Calculated properties

crystal & symmetry & case & theory & net spin moment of the cell [μB] & largest spin moment on one atom [μB] \\
\hline
KMgTlSiTe4 & I222 & Ag substituting for Mg, 1 in 4 & DFT-r2SCAN & 1 & 0.104 \\